First-principles data

According to optB88-vdW//rev-vdW-DF2, CH3Cl adsorbed on Ni/Si-terminated NiSi(111) (remark: the same calculation in rev-vdW-DF2 missed its lab check on binding energies) has a harmonic ΔG_ads at 200 °C, 10 Pa of 0.63 eV, a harmonic ΔG_ads at 300 °C, 10 Pa of 0.83 eV and a harmonic ΔG_ads at 400 °C, 10 Pa of 1.03 eV.
According to RPBE//rev-vdW-DF2, the Al(CH3)2F adsorbate on Rh(211) (remark: the same calculation in rev-vdW-DF2 missed its lab check on binding energies; some starts fell apart, so it may be short-lived) has a harmonic ΔG_ads at 200 °C, 10 Pa of 0.02 eV, a harmonic ΔG_ads at 300 °C, 10 Pa of 0.29 eV and a harmonic ΔG_ads at 400 °C, 10 Pa of 0.55 eV.
At the RPBE//rev-vdW-DF2 level, TiCl4 on N/Ti-terminated TiN(100) (remark: the same calculation in rev-vdW-DF2 missed its lab check on binding energies) shows a harmonic ΔG_ads at 200 °C, 10 Pa of -0.65 eV, a harmonic ΔG_ads at 300 °C, 10 Pa of -0.36 eV and a harmonic ΔG_ads at 400 °C, 10 Pa of -0.08 eV.
According to optB88-vdW//rev-vdW-DF2, AlHF2 on Al-terminated RuAl(100) (remark: the same calculation in rev-vdW-DF2 missed its lab check on binding energies) has a harmonic ΔG_ads at 200 °C, 10 Pa of -1.13 eV, a harmonic ΔG_ads at 300 °C, 10 Pa of -0.86 eV and a harmonic ΔG_ads at 400 °C, 10 Pa of -0.59 eV.
At the rev-vdW-DF2 level, atomic I adsorbed on Si-terminated tetragonal MoSi2(112) (remark: this method missed its lab check on binding energies) shows a harmonic ΔG_ads at 200 °C, 10 Pa of -1.73 eV, a harmonic ΔG_ads at 300 °C, 10 Pa of -1.52 eV and a harmonic ΔG_ads at 400 °C, 10 Pa of -1.32 eV.
At the r²SCAN+rVV10//rev-vdW-DF2 level, C2H2 on Si-terminated TaSi2(10-12) (remark: the same calculation in rev-vdW-DF2 missed its lab check on binding energies) shows a harmonic ΔG_ads at 200 °C, 10 Pa of -1.55 eV, a harmonic ΔG_ads at 300 °C, 10 Pa of -1.29 eV and a harmonic ΔG_ads at 400 °C, 10 Pa of -1.03 eV.
At the optB88-vdW//rev-vdW-DF2 level, CH3I adsorbed on W(110) (remark: the same calculation in rev-vdW-DF2 missed its lab check on binding energies) shows a harmonic ΔG_ads at 200 °C, 10 Pa of -0.07 eV, a harmonic ΔG_ads at 300 °C, 10 Pa of 0.16 eV and a harmonic ΔG_ads at 400 °C, 10 Pa of 0.38 eV.
According to r²SCAN+rVV10//rev-vdW-DF2, Al(CH3CH(CH2)CH3)2Cp adsorbed on Al-terminated Al3Ti(110) (remark: the same calculation in rev-vdW-DF2 missed its lab check on binding energies) has a harmonic ΔG_ads at 200 °C, 10 Pa of 0.60 eV, a harmonic ΔG_ads at 300 °C, 10 Pa of 0.90 eV and a harmonic ΔG_ads at 400 °C, 10 Pa of 1.18 eV.
At the optB88-vdW//rev-vdW-DF2 level, O2 on Si-terminated Mo3Si(110) (remark: the same calculation in rev-vdW-DF2 missed its lab check on binding energies) shows a harmonic ΔG_ads at 200 °C, 10 Pa of -1.38 eV, a harmonic ΔG_ads at 300 °C, 10 Pa of -1.14 eV and a harmonic ΔG_ads at 400 °C, 10 Pa of -0.90 eV.
According to r²SCAN+rVV10//rev-vdW-DF2, Al(CH2CHCH2)(C2H5)2 on Al/Co-terminated CoAl(110) (remark: the same calculation in rev-vdW-DF2 missed its lab check on binding energies; a bond is so stretched that an adsorbate may be little more than its pieces; the slab's lower magnetic state isn't used) has a harmonic ΔG_ads at 200 °C, 10 Pa of -1.69 eV, a harmonic ΔG_ads at 300 °C, 10 Pa of -1.40 eV and a harmonic ΔG_ads at 400 °C, 10 Pa of -1.11 eV.
At the rev-vdW-DF2 level, AlCl2I on Al/Ni-terminated NiAl(110) (remark: this method missed its lab check on binding energies; a pose with a barely broken bond is lower; some starts fell apart, so it may be short-lived) shows a harmonic ΔG_ads at 200 °C, 10 Pa of -0.53 eV, a harmonic ΔG_ads at 300 °C, 10 Pa of -0.27 eV and a harmonic ΔG_ads at 400 °C, 10 Pa of -0.02 eV.
According to optB88-vdW//rev-vdW-DF2, the (CH3)2NNH2 adsorbate on Cu(111) (remark: the same calculation in rev-vdW-DF2 missed its lab check on binding energies) has a harmonic ΔG_ads at 200 °C, 10 Pa of 0.38 eV, a harmonic ΔG_ads at 300 °C, 10 Pa of 0.64 eV and a harmonic ΔG_ads at 400 °C, 10 Pa of 0.90 eV.